An O atom (bonded to 1 Ga and 2 Zn; 3.89 Å from the defect) at an O vacancy holding two H (charge +2; as one H on metal and a hydroxyl; the missing O was bonded to 2 In and 1 Ga; nearest metals Ga at 1.9 Å, In at 2.0 Å, In at 2.3 Å, Ga at 3.3 Å and Zn at 3.6 Å) in amorphous InGaZnO4 quenched at 3 K/ps was studied in HSE06 on r2SCAN geometries (remark: such values missed their lab check; a learned potential made the glass), where its ¹⁷O quadrupole coupling constant (C_Q) equals 5.94 MHz.